Computed values

crystal; system; theory; result
aqueous [GeCl6]²⁻; octahedral, singlet; B3LYP-D4/C-PCM with no outer waters; bond length from Ge to Cl 2.349 Å
[GeCl(H2O)2]⁺ in aqueous solution; trigonal-pyramidal coordination, total spin 0; B3LYP-D4/C-PCM with no outer waters; "bond length from Ge to Cl 2.263 Å; bond length from Ge to water 2.100 Å"